| compound | system | theory | remark | net Bader charge of that nitrogen atom [e] |
|---|---|---|---|---|
| N_O in amorphous Ga-Zn oxide (Ga:Zn = 1:1) | charge 0, with N bonded to Ga at 1.95 Å, Ga at 1.98 Å, Zn at 1.99 Å, Zn at 2.17 Å | r2SCAN | a learned potential made the glass | -1.29 |
| N_O in amorphous In-Ga oxide (In:Ga = 2:1) | charge 0, with N bonded to In at 2.19 Å, In at 2.21 Å, In at 2.25 Å, In at 2.37 Å | r2SCAN | a learned potential made the glass | -1.16 |
| N_O in amorphous In-Ga oxide (In:Ga = 1:2) | 0 charge state, N coordinated to three Ga atoms at 1.92, 1.94 and 2.01 Å | r2SCAN | a learned potential made the glass | -1.16 |
| N on O's site in amorphous InGaZnO4 of low density (5.24 g/cm³) | charge 0, with N bonded to Zn at 1.94 Å, Zn at 1.96 Å, In at 2.08 Å, In at 2.15 Å | r2SCAN | a learned potential made the glass | -1.31 |
| N_O in amorphous Ga-Zn oxide (Ga:Zn = 1:2) | charge 0, with N bonded to Ga at 1.91 Å, Zn at 1.95 Å, Zn at 2.04 Å, Zn at 2.10 Å | r2SCAN | a learned potential made the glass | -1.21 |
| N on O's site in amorphous In-Ga-Zn oxide (In:Ga:Zn = 1:4:1) | charge 0, with N bonded to Ga at 1.87 Å, Ga at 1.92 Å, Zn at 1.94 Å | r2SCAN | a learned potential made the glass | -1.15 |
| N_O in amorphous In-Zn oxide (In:Zn = 1:3) | charge state q = 0, N with one Zn neighbor at 1.96 Å and In neighbors at 2.09 and 2.14 Å | r2SCAN | a learned potential made the glass | -1.09 |
| N on O's site in amorphous In-Ga-Zn oxide (In:Ga:Zn = 3:1:2) | charge 0, with N bonded to Ga at 1.89 Å, Zn at 1.94 Å, In at 2.11 Å, In at 2.50 Å | r2SCAN | a learned potential made the glass; a lower form of another sort isn't counted | -1.21 |
| a-InGaZnO (In:Ga:Zn = 1:1:2) with one O atom replaced by N | charge 0, with N bonded to Zn at 1.96 Å, In at 2.14 Å, Zn at 2.19 Å, In at 2.20 Å | r2SCAN | a learned potential made the glass | -1.21 |
| a-InGaZnO (In:Ga:Zn = 4:1:1) with one O atom replaced by N | charge 0, with N bonded to Ga at 1.99 Å, Zn at 2.10 Å, In at 2.12 Å, In at 2.26 Å | r2SCAN | a learned potential made the glass | -1.26 |
| N_O in amorphous In-Zn oxide (In:Zn = 2:1) | 0 charge state, N coordinated to three In atoms at 2.15, 2.17 and 2.18 Å | r2SCAN | a learned potential made the glass | -1.14 |
| a-InGaZnO (In:Ga:Zn = 3:1:1) with one O atom replaced by N | 0 charge state, N coordinated to three In atoms at 2.12, 2.16 and 2.17 Å | r2SCAN | a learned potential made the glass | -1.11 |